Calculated properties

compound  space group  case  method  density of states within about 0.2 eV of the Fermi level [states/eV per atom]
(101) tetragonal La₅Ga₄Al surface  P4/mmm, no. 123  14.6 Å thin film  optB88-vdW  0.708
Sc5PdGa4  P4/mmm  (110) surface, 4.7 Å film  WC  1.204